polar orthorhombic (Pca21) ZrO2 with Lu on 3.12% of the cation sites and Nb on 3.12% of the cation sites, fully relaxed, single Zr30LuNbO64 SQS
functional: r²SCAN
remark: not checked against measurements
mean optical permittivity: 5.06